Calculated properties

formula; space group; system; theory; remark; core-level V 2p binding-energy shift relative to vanadium (V, not a vacancy) on Si's site at charge +1 [eV]
4H-SiC; P63mc; B on Si's site next to vanadium (V, which isn't a vacancy) on Si's site, 4H polytype, charge 0, on the Si site with 4 C at 1.89 to 1.90 Å and the Si site with 4 C at 1.88 to 1.89 Å, atom: V with 4 C at 1.90 to 1.96 Å, part of the defect; PBEsol ΔSCF on r²SCAN geometries; "such values missed their lab check, which had only other elements; less sure, as charge may have moved towards the hole"; -0.44